First-principles data

Within B2GP-PLYP-D3(BJ)//ωB97X-D3(BJ), gaseous EtPO3H2 (name: ethylphosphonic acid) (remark: not checked against measurements) is found to have an adiabatic ionization energy of 10.10 eV.
NH adsorbed on silicon-terminated CoSi2(111) after deposition of 16.1 at./nm² of silicon (simulation cell of 1.12 nm² in the surface plane) was studied in rev-vdW-DF2, where its shortest bond from adsorbate N to surface Si equals 1.70 Å and its N-H bond length within the adsorbate equals 1.02 Å.